At the HSE06 + transition-state theory with r²SCAN prefactors level, V_O in amorphous In-Ga-Zn-O (In:Ga:Zn = 3:1:2 at. ratio) (remark: a learned potential made the glass; not checked against measurements) shows an inter-sample standard deviation of the diffusivity activation energy, charge state +2, between 100 and 400 °C of 0.24 eV.
At the a collision-limit estimate on CCSD(T)//PBE0-D3(BJ) level, the gas-phase reaction SiF3(dmae) → SiF3 + dmae (dmae: 2-dimethylaminoethoxo) (remark: not checked against measurements) shows a log10(k∞,max/s⁻¹) at 200 °C of -40.4, a log10(k∞,max/s⁻¹) at 300 °C of -29.7 and a log10(k∞,max/s⁻¹) at 400 °C of -22.2.
At the r2SCAN meta-GGA level, a Zn atom (with a share of the trapped electrons; neighbours O at 2.01, 2.05 and 2.05 Å; nearest metal Zn at 2.45 Å; 4.82 Å from the defect) at interstitial H (charge -1; as a hydroxyl; nearest metals Zn at 2.3 Å, Zn at 2.5 Å, Zn at 2.6 Å, In at 2.7 Å and Zn at 3.0 Å) in amorphous indium-zinc oxide (1:3 In:Zn) (remark: not checked against measurements; a learned potential made the glass; it may ionize in a larger cell; metals trap two of the electrons, and in HSE06 such forms are almost never as stable as charge +1; without the cell's charged background, about 0.2 eV higher per unit of positive charge; with the core hole its sign may differ) shows an initial-state Zn 1s core-level binding energy shift relative to the Zn average in the defect-free film of 0.38 eV and a defect-induced initial-state shift in the Zn 1s binding energy of the same atom of 0.07 eV.
According to r2SCAN meta-GGA, a magnesium-on-silicon substitution next to a tin-on-silicon substitution (MgSi–SnSi) in α-quartz silicon dioxide (P3_221) (net spin moment: 1 μB for charge +1, 0 μB for charge 0) (remark: it has rearranged away from the named sites; the same atoms are lower as another defect) has a configuration coordinate displacement ΔQ for the +1/0 transition of 4.54 amu^½ Å and a ΔR_max between charge states +1 and 0 of 0.52 Å.
According to r²SCAN molecular dynamics, one impact of a neutral 15 eV Ar atom on p(2×2) asymmetric-dimer model of clean Si(100) (normal incidence, aimed 0.1 Å from the topmost Si atom, impact parameters 0.10 Å to top-layer Si and 1.82 Å to Si lying 1.4 Å below the top, slab temperature 0 K, depth measured from the topmost host atom (negative above it)) (remark: one trajectory, not a mean) has a ΔPE at 74.3 fs of 7.22 eV, a ΔPE at 114.9 fs of 11.06 eV, a ΔPE at 198.9 fs of 9.78 eV, a ΔPE at 267.9 fs of 9.20 eV, a ΔPE at 366.9 fs of 8.60 eV and a ΔPE at 432.9 fs of 6.01 eV.
At the harmonic transition-state theory on r²SCAN+rVV10//rev-vdW-DF2 level, the surface step CH2* + O* → CH* + OH* on the (211) face of rhodium (remark: the same calculation in rev-vdW-DF2 missed its lab check on barriers; the slab's lower magnetic state isn't used) shows a log10 of the site-normalized forward rate constant in s⁻¹ at unit coverages, 200 °C of 4.9, a log10 of the site-normalized forward rate constant in s⁻¹ at unit coverages, 300 °C of 6.2, a log10 of the site-normalized forward rate constant in s⁻¹ at unit coverages, 400 °C of 7.1 and a base-10 logarithm of the per-site reverse rate constant in s⁻¹ at 300 °C and unit coverages of -0.9.
At the r2SCAN meta-GGA level, cleavage through a sheet of P on Ru sites in the (0001) plane of Ru (P63/mmc) (3.95 P per nm² or 1 per 4 primitive cells of the plane, neutral cell, cut between atomic planes 2.13 Å apart, with P in the crystal before cleaving) shows a QTAIM atomic charge q(P) of -0.25 e, a shortest P-Ru interatomic distance of 2.489 Å and an out-of-plane expansion at the sheet of -0.05 Å.
According to r²SCAN-D4/SMD//B3LYP-D4 with 12 explicit outer waters, the anation of [Al(H2O)6]³⁺ by HO2⁻ in aqueous medium to yield [Al(HO2)(H2O)5]²⁺ and H2O (ligand, in any protonation state: peroxide) (remark: the same calculation in ωB97M-V/SMD missed its lab check; the method's mean absolute error on like measurements is 1.9 log units) has a log₁₀ K_bind (25 °C) of 5.4.
According to HSE06 ΔSCF on r²SCAN+rVV10 geometries, a surface Al atom (bonded to 3 N, and to Cl of the adsorbate; level with the adsorbate-free surface's top heavy atom; Al-N 1.84 to 1.94 Å, Al-adsorbate Cl 2.24 Å; one of 2 alike) beside intact adsorbed TiCl4 on bare AlN (10-10) substrate (1.08 nm⁻² coverage) (remark: its lab check passed, but had no case like this; partly dissociated, with a bond stretched by over 18%; its calibration, in a metal, may not carry over) has an Al 2p3/2 core-level binding energy (CLBE, from the surface's pre-adsorption vacuum level, aligned to one measured peak) of 78.69 eV.
According to r2SCAN meta-GGA, an O atom (bonded to 2 Ga and 1 Zn; to 2 In, 1 Ga and 1 Zn without the defect; 2.32 Å from the defect) at interstitial H (charge -1; as H on metal; nearest metals In at 1.9 Å, In at 1.9 Å, Ga at 2.7 Å, Zn at 3.0 Å and Zn at 3.0 Å) in amorphous In-Ga-Zn oxide (In:Ga:Zn = 3:1:1) (remark: such values missed their lab check; a learned potential made the glass; usually not the lowest form at this charge; includes a lasting rearrangement of the glass) has a nuclear quadrupole coupling constant C_Q of ¹⁷O of 5.01 MHz and an asymmetry η_Q of the quadrupole coupling tensor of 0.34.
According to r2SCAN meta-GGA, an O atom (bonded to 1 Ga and 3 Zn at 1.88 to 2.04 Å) in low-density non-crystalline InGaZnO4 (mass density 5.53 g/cm³) (quenched sample no. 8, free of defects) (remark: such values missed their lab check; a learned potential made the glass) has a nuclear quadrupole coupling constant C_Q of ¹⁷O of -2.00 MHz and an asymmetry η_Q of the quadrupole coupling tensor of 0.30.
At the r2SCAN meta-GGA level, antipolar orthorhombic HfO2 (space group Pbca) in which tantalum substitutes for 12.5% of the cations and nitrogen for 6.25% of the anions (cell and ions relaxed to zero stress, single Hf28Ta4O60N4 SQS cell) (remark: not checked against measurements) shows a relative energy with respect to the ferroelectric Pca2_1 phase of -8.6 meV per formula unit.
At the optB88-vdW//rev-vdW-DF2 level, SiI2OH surface species on a Mo3Si(110) slab with silicon termination (remark: the same calculation in rev-vdW-DF2 missed its lab check) shows a formation energy referenced to gas-phase H2O, SiH4, HI and H2 of -4.29 eV.
At the optB88-vdW//rev-vdW-DF2 level, the reaction CH3OH* + Br* → CH3O* + HBr* on Mo(111) (remark: not checked against measurements) shows an energy of reaction with all species adsorbed separately of 1.35 eV.
At the HSE06 on r²SCAN+rVV10 geometries level, polar orthorhombic ZrO2 (space group Pca2_1) with 12.5% of the cations replaced by Al and 12.5% by Nb (cell and ions relaxed to zero stress, single Zr24Al4Nb4O64 SQS cell) (remark: not checked against measurements) shows a computed band-gap energy (counting any defect levels) of 4.62 eV.
According to one-shot HSE06 on r²SCAN+rVV10 orbitals and geometries, the 10-cation-layer rutile (P42/mnm) TiO2(001) slab in vacuum ((2×2) cell, 4 HCl(ads)/84 Å² on each side) (remark: not checked against measurements; these methods wrongly put other TiO2 phases below rutile) has an energy relative to bulk rutile (P42/mnm) and isolated HCl at 0 K of 37.9 meV per cation.
At the transition-state theory on ωB97M-V//r²SCAN+rVV10 level, the reaction Ru(CO)3(tmm·H)* + H2 → RuH(CO)3(tmm·H)* + H* (with that H on an atom that held the fragment) on β-Si3N4(0001) with 6.0 OH and 6.0 NH per nm², carrying the product of O-H* + Ru(tmm)(CO)3 → O-Ru(CO)3(tmm·H)* (1.50 nm² cell, gas at 10 Pa) (remark: not checked against measurements; the slab has a lower form; with estimated vibrations) shows a decadic logarithm of the rate coefficient in s⁻¹ for reaction out of the adsorbed state at 250 °C of 5.0.
According to HSE06 hybrid DFT, polar orthorhombic (Pca21) Hf0.5Zr0.5O2 with Y on 6.25% of the cation sites and F on 3.12% of the anion sites (cell and ions relaxed to zero stress, single Hf15Zr15Y2O62F2 SQS cell) (remark: not checked against measurements) has a mean optical dielectric constant of 4.45.
At the transition-state theory on r²SCAN+rVV10 level, MoO2Cl2 adsorbed on a full inhibitor layer of aniline (bound by aniline → C6H6N* + ½ H2; 4.5 per nm²), less one molecule per cell, on clean (100) surface of TiN (in-plane cell area 1.78 nm²) (remark: not checked against measurements; with estimated vibrations) shows an Arrhenius E_des for intact molecular desorption at 400 °C of 3.89 eV, a log10 of the pre-exponential factor for molecular desorption in s⁻¹ at 400 °C of 19.1, a log10 k_des (k_des in s⁻¹) for desorption of the intact molecule at 250 °C of -18.4, a log10 k_des (k_des in s⁻¹) for desorption of the intact molecule at 400 °C of -10.0 and a log10 k_des (k_des in s⁻¹) for desorption of the intact molecule at 550 °C of -4.7.
According to r²SCAN + Landauer transport, the fcc Cu(111) / hcp Ru(10-10) junction (listed from the bottom up, matched at 10:5 surface cells, strained by up to 1.8%, each crystal's close-packed rows turned from the last one's by 19°) (remark: this method missed its lab check; an idealized interface) has a RA product of 1.03 fΩ m², an average electron reflection coefficient, incident from the bottom Cu of 50.8 %, a mean reflection coefficient for electrons arriving from the top Ru layer of 61.9 % and a specific Landauer conductance (per unit area) of 0.5468 ×10¹⁵ S/m².
According to PBE0-D3(BJ)/SMD//B3LYP-D4, the aqueous cleavage of the Si-O bond of Si(OH)-O at a corner of the cube Si8O12, whose other corners bear H (a cluster model of SiO2) by HF with H3O⁺ (3 further explicit waters, etchant at 1 mol/L, its parts already together, associative path) (remark: this method missed its lab check; the change with temperature is unreliable) has a lg(k/s⁻¹) per bond from Eyring theory at 80 °C and c(preassociated etchant) = 1 mol/L of -2.0.
According to ωB97M-V without VV10//ωB97X-D3(BJ), gaseous SnMe3Cl (name: chlorotrimethyltin) (remark: not checked against measurements) has a static electronic polarizability (α_xx + α_yy + α_zz)/3 of 13.8 Å^3.
At the LAK level, substitutional H at the O site in amorphous HfO2 between two Ru(0001) electrodes (1.0 Å from the outermost electrode layer at interface 1, site with 3 Hf + 1 Ru nearest neighbours, areal density 10.5×10¹³ cm⁻²) (remark: one site in one model; the defect moves or rebonds away from this site; only its sign was checked against measurements) shows an electron Schottky barrier shift (positive if the effective work function rises) of -0.20 eV.
According to RPBE//rev-vdW-DF2, the reaction I2* → 2 I* on Ni-terminated δ-Ni2Si(100) (axes b < a < c) (remark: the saddle is mainly another motion than the bond's breaking; a reactant or product has no intact minimum) has an apparent activation barrier, referenced to the gas-phase reactant of -0.90 eV.